[HSE06@PBE] Tl2InGaSe4 [I-42m]: computed E_gap = 1.16 eV